Calculated properties

At the r2SCAN level, monoclinic intermetallic Ba3Au4In2 (C2/m, No. 12) shows a density of states within about 0.4 eV of the Fermi energy of 0.585 states/eV per atom.

At the HSE06 level, hexagonal Al3N2As (P63mc, No. 186) shows a density of states within about 0.4 eV of the Fermi energy of 0.065 states/eV per atom.

According to GAM, a neutral zinc antisite on the silver site (Zn_Ag) (site 2 of 3) in monoclinic intermetallic SrAg6Zn6 (C2/m, No. 12) (supercell size: 26 atoms) has a density of states within about 0.4 eV of the Fermi energy of 0.320 states/eV per atom.

At the rVV10 level, a chlorine atom occupying a phosphorus lattice site (Cl_P) in hexagonal Nb4InC2P (P-6m2, No. 187) (on 1 of 4 sublattice sites) shows a density of states within about 0.4 eV of the Fermi energy of 0.453 states/eV per atom.